{"compound": "Co-Ni-Ru compound CoNiRu", "space_group": "#44", "system": "(010) facet, 5.3 Å film", "method": "PBEsol", "work function Φ [eV]": 5.07}
{"compound": "KNaTe", "space_group": "Pnma", "system": "(001) surface, 4.6 Å film", "method": "LDA", "electron affinity [eV]": 1.56}
{"compound": "Cu2ZrPd", "space_group": "P4/mmm", "method": "EAM (force field)", "V/N [A^3/atom]": 14.9}
{"compound": "cadmium zinc sulfide CdZnS2", "space_group": "#156", "method": "WC", "calculated energy band gap [eV]": 1.30}
{"compound": "platinum palladium silicide PtPdSi2", "space_group": "#31", "system": "(010) facet, 11.1 Å film", "method": "PBE", "work function Φ [eV]": 4.83}
{"compound": "Mg3ZnO4", "space_group": "Pm-3m", "method": "PBEsol", "ε(0)": 12.7}
{"compound": "baddeleyite-type TiO2", "space_group": "P21/c", "system": "(001) surface, 10.0 Å film", "method": "PBE", "average nearest-neighbour interatomic distance [Å]": 1.847, "film thickness (nucleus to nucleus) [Å]": 9.508, "separation of the closest pair of atoms [Å]": 1.786}
{"compound": "Ge2Sb2Te5", "space_group": "Cm", "system": "Bi substituting for Sb (site 1 of 2), 1 in 8", "method": "MS2", "calculated highest occupied to lowest unoccupied eigenvalue gap [eV]": 0.036}
{"compound": "In3AlO6", "space_group": "Cm", "method": "PBE", "V/N [A^3/atom]": 12.7}
{"compound": "copper indium gallium oxide Cu2InGaO4", "space_group": "#164", "method": "PBEsol", "a [Å]": 3.138, "unit-cell edge length c [Å]": 11.54, "ρ [g/cm^3]": 6.338, "average nearest-neighbour interatomic distance [Å]": 1.899, "separation of the closest pair of atoms [Å]": 1.833}
{"compound": "Ni2GaBi", "space_group": "Pmc21", "system": "(010) surface, 12.0 Å film", "method": "RPBE", "mean density of states in a window of roughly ±0.2 eV centred on E_F [states/eV per atom]": 0.433}
{"compound": "tungsten molybdenum silicide W2MoSi6", "space_group": "#21", "system": "(001) facet, 6.6 Å film", "method": "r2SCAN+D3(BJ)", "surface energy per unit area [J m-2]": 2.63}
{"compound": "Ti4CN3", "space_group": "#166", "method": "optB88-vdW", "mean density of states in a window of roughly ±0.4 eV centred on E_F [states/eV per atom]": 0.378}
{"compound": "AlInPAs", "space_group": "Pm", "method": "LAK", "remark": "doubtful: it includes the strain energy of another functional's geometry", "formation enthalpy [eV per atom]": -0.53}
{"compound": "Mo4SSe7", "space_group": "#6", "method": "HSE06@PBE", "calculated largest E_g near the Fermi energy [eV]": 1.254, "calculated highest occupied to lowest unoccupied eigenvalue gap [eV]": 1.254}
{"compound": "SnBiSbTe4", "space_group": "#160", "system": "two-dimensional (2D) nanosheet, 2 layers", "method": "vdW-DF-cx", "cleavage energy [J m-2]": 0.40}